Simulation summary

TiPt2S6 (P-31m) by rev-vdW-DF2 -> harmonic mean of the directional hole effective masses 0.503 m0
tetragonal AlAgGeS4 (I-4, no. 82) by hybrid DFT (HSE06) -> calculated E_g^dir 3.447 eV, harmonic mean of the directional hole effective masses 1.246 m0, median optical excitation energy 6.904 eV
tetragonal Rh4CoCr2V (I4/mmm, no. 139), at 1.5 GPa by DFT-PBEsol (remark: doubtful) -> volume change -0.598 %
rhombohedral Ag3TeO3F3 (R3, no. 146) by PBEsol+D3(BJ) (remark: doubtful: it includes the strain energy of another functional's geometry) -> ΔH_f -0.89 eV per atom
Cu4Zn3 (Immm) by DFT (r2SCAN) -> maximum first-shell Zn–neighbour separation r_max 2.689 angstrom
monoclinic Ti6C3S2 (C2/m, no. 12), under biaxial strain of -2% in the (100) plane by PBEsol+DMFT -> largest long-lived d-shell local moment in the paramagnetic state 0.082 Bohr magnetons, max. instantaneous d moment 1.560 Bohr magnetons, quasiparticle mass enhancement 1/Z 1.133
monoclinic MgSrO4 (C2, no. 5), under biaxial strain of +1% in the (100) plane by RS-DDH -> onset energy of strong light absorption (abs. coeff. 10/μm) 6.604 eV, reflectivity R(λ = 589 nm) 6.395 %, real part of the complex refractive index at 589 nm 1.677, optical constant k at λ = 589 nm 0.000, real part of the complex refractive index at 193 nm 2.059, optical constant k at λ = 193 nm 0.016
cubic AuW3 (Pm-3n, no. 223), +1.6% [111] uniaxial strain, lateral dimensions fixed by AM05 (remark: doubtful) -> average DOS within approximately ±0.2 eV of the Fermi level 0.638 states/eV per atom
hexagonal BN (P-6m2, no. 187), +2% uniaxial deformation along [1-100] by HLE16 (remark: doubtful) -> harmonic mean of the directional hole effective masses 1.968 m0
trigonal Cu2ZnBaP2 (P-3m1, no. 164) by rSCAN -> average DOS within approximately ±0.2 eV of the Fermi level 0.077 states/eV per atom
In3Al4As4Sb3 (R3m) by SevenNet-0 (machine-learned potential) (remark: without LO-TO splitting) -> maximum zone-center phonon frequency (no LO-TO splitting) 316 cm⁻¹
NbMoCu3Al3 (Pmm2) by DFT-PBEsol -> average DOS within approximately ±0.2 eV of the Fermi level 0.565 states/eV per atom
cubic TaZrK2O6 (Fm-3m, no. 225) by MACE-MPA-0 (machine-learned potential) -> Hill shear modulus 73.88 GPa, isotropic Young's modulus in the Voigt–Reuss–Hill (VRH) scheme 188.4 GPa, elastic tensor component C11 280.4 GPa, elastic tensor component C12 69.08 GPa, elastic tensor component C44 57.94 GPa, Poisson's ratio (Hill) 0.275
trigonal MnTiTe4 (P-3m1, no. 164), under biaxial strain of +3% in the (0001) plane by DFT (LDA) -> strain energy per atom 11.72 meV per atom, mean in-plane stress σ_∥ (positive = tensile) 2.502 GPa
tetragonal ordered Ca3Sn0.5Si0.5O (P4/mmm, no. 123) by SevenNet-l3i5 (machine-learned potential) -> Hill shear modulus 34.75 GPa, isotropic Young's modulus in the Voigt–Reuss–Hill (VRH) scheme 87.68 GPa, elastic tensor component C11 111.0 GPa, elastic tensor component C12 32.84 GPa, elastic tensor component C13 40.59 GPa, elastic tensor component C33 101.5 GPa
tetragonal NiPt9Ta2 (P4/mmm, no. 123) by EAM (force field) -> Hill shear modulus 40.74 GPa, isotropic Young's modulus in the Voigt–Reuss–Hill (VRH) scheme 114.9 GPa, elastic tensor component C11 259.8 GPa, elastic tensor component C12 224.3 GPa, elastic tensor component C13 196.3 GPa, elastic tensor component C33 212.2 GPa
Cu2HgSiSSe3 (Cm) by PBEsol+U -> average volume per atom 21.3 Å3/atom
Ca3NiO4 (R-3c) by MACE-MPA-0 (machine-learned potential) -> Hill shear modulus 50.75 GPa, isotropic Young's modulus in the Voigt–Reuss–Hill (VRH) scheme 129.3 GPa, elastic tensor component C11 181.2 GPa, elastic tensor component C12 79.00 GPa, elastic tensor component C13 54.21 GPa, elastic tensor component C33 135.3 GPa
monoclinic CoPSe (P21/c, no. 14) by PET-OMat-S (machine-learned potential) -> lowest Γ-point phonon frequency excluding acoustic modes (imaginary reported as negative) 127.0 cm⁻¹
cubic AgBC4P4 (P-43m, no. 215) by DFT (LDA) -> calculated bandgap energy 2.99 eV
trigonal ordered TaW0.5Mo0.5Co4 (P3m1, no. 156) by BEEF-vdW (remark: doubtful) -> ΔH_f -0.07 eV per atom
trigonal PbGe14Si (P3m1, no. 156) by DFT (LDA) -> average volume per atom 23.4 Å3/atom
rhombohedral Nb3ZrSe8 (R-3m, no. 166), under biaxial strain of -2.4% in the (0001) plane by r²SCAN+rVV10 -> average volume per atom 22.6 Å3/atom
tetragonal Ir2UGe2 (I4/mmm, no. 139), under biaxial strain of +3% in the (001) plane by DFT-PBEsol (remark: not the ground state) -> total magnetic moment per atom 0.46 μB/atom